First-principles data

At the DFT (r2SCAN) level, silver in Fm$\bar{3}$m (pure shear stress on the (110) plane in the [1$\bar{1}$0] direction) shows a min. Ag-Ag distance at max. stress (neighbors defined at zero strain) of 2.84 Å and a longest Ag–Ag bond length at peak stress (bonds as defined in the unstrained crystal) of 3.04 Å.